FeSi (C2/m); r2SCAN meta-GGA; elastic stiffness C46: 2.5 GPa
CoRuF6 (P1); r2SCAN+U; elastic stiffness C11: 122 GPa; elastic stiffness C12: 53.6 GPa; elastic stiffness C13: 56.5 GPa; elastic stiffness C22: 97.2 GPa; elastic stiffness C23: 44.4 GPa; elastic stiffness C33: 87.5 GPa
Pd6GaAs (P4/mmm); r2SCAN meta-GGA; elastic stiffness C11: 214 GPa; elastic stiffness C12: 154 GPa; elastic stiffness C13: 155 GPa; elastic stiffness C33: 210 GPa; elastic stiffness C44: 64.4 GPa; elastic stiffness C66: 63.9 GPa
C5H2N4 (Pca21); r2SCAN+rVV10; elastic stiffness C11: 34.7 GPa; elastic stiffness C12: 18.9 GPa; elastic stiffness C13: 9.9 GPa; elastic stiffness C22: 41.2 GPa; elastic stiffness C23: 16.6 GPa; elastic stiffness C33: 20.8 GPa
Ru4Al13 (C2/m); r2SCAN meta-GGA; elastic stiffness C11: 272 GPa; elastic stiffness C12: 98.1 GPa; elastic stiffness C13: 79.3 GPa; elastic stiffness C22: 252 GPa; elastic stiffness C23: 56.6 GPa; elastic stiffness C33: 285 GPa
ordered In0.5Al0.5Se (C2/c); r2SCAN+rVV10; elastic stiffness C46: -5.8 GPa
C14H20FNOS (P21); r2SCAN+rVV10; elastic stiffness C11: 19.5 GPa; elastic stiffness C12: 7.5 GPa; elastic stiffness C13: 6.6 GPa; elastic stiffness C22: 16.6 GPa; elastic stiffness C23: 6.8 GPa; elastic stiffness C33: 21.1 GPa
Sc6Au2ON (Fm-3m); r2SCAN meta-GGA; elastic stiffness C11: 226 GPa; elastic stiffness C12: 80.3 GPa; elastic stiffness C44: 77.3 GPa
ScInS3 (P21/m); r2SCAN+rVV10; elastic stiffness C11: 69.1 GPa; elastic stiffness C12: 19.9 GPa; elastic stiffness C13: 19.2 GPa; elastic stiffness C22: 92.4 GPa; elastic stiffness C23: 17.1 GPa; elastic stiffness C33: 45.7 GPa
MgNiSnO4 (Imma); r2SCAN+U; elastic stiffness C11: 236 GPa; elastic stiffness C12: 86.3 GPa; elastic stiffness C13: 127 GPa; elastic stiffness C22: 306 GPa; elastic stiffness C23: 126 GPa; elastic stiffness C33: 211 GPa
In2Se3 (Imm2); r2SCAN+rVV10; elastic stiffness C44: 20.5 GPa; elastic stiffness C55: 22.2 GPa; elastic stiffness C66: 6.1 GPa
Ti2CoNiPt2Zn2 (P-4m2); r2SCAN meta-GGA; elastic stiffness C11: 297 GPa; elastic stiffness C12: 90.6 GPa; elastic stiffness C13: 175 GPa; elastic stiffness C33: 213 GPa; elastic stiffness C44: 102 GPa; elastic stiffness C66: 17.5 GPa
Ca5Ti2N6 (P-1); r2SCAN meta-GGA; elastic stiffness C11: 204 GPa; elastic stiffness C12: 59.7 GPa; elastic stiffness C13: 47.9 GPa; elastic stiffness C22: 183 GPa; elastic stiffness C23: 63.2 GPa; elastic stiffness C33: 149 GPa
La3Ni2As2N3 (I4/mmm); r2SCAN meta-GGA; elastic stiffness C11: 208 GPa; elastic stiffness C12: 80.1 GPa; elastic stiffness C13: 95.6 GPa; elastic stiffness C33: 292 GPa; elastic stiffness C44: 75.5 GPa; elastic stiffness C66: 56.3 GPa
Na3GaS3 (P21/c); r2SCAN meta-GGA; elastic stiffness C44: 11.9 GPa; elastic stiffness C55: 14.7 GPa; elastic stiffness C66: 8.3 GPa; elastic stiffness C15: -1.2 GPa; elastic stiffness C25: 7.6 GPa; elastic stiffness C35: 0.0 GPa
La3Ga4Al2 (C2/m); r2SCAN meta-GGA; elastic stiffness C11: 134 GPa; elastic stiffness C12: 36.3 GPa; elastic stiffness C13: 29.1 GPa; elastic stiffness C22: 161 GPa; elastic stiffness C23: 35.9 GPa; elastic stiffness C33: 145 GPa